Calculated properties

VNbS2Se2 (P3m1), on the lattice of MoNbS2Se2 by r²SCAN+D3(BJ)-ATM => density of electronic states g(E) within roughly 0.2 eV on either side of the Fermi level 0.458 states/eV per atom, spin polarization P close to the Fermi level 8.61 %, maximum local spin moment 0.946 Bohr magnetons
Co₂Tm₅Sb (#140) by PBE => formation energy -0.45 eV atom⁻¹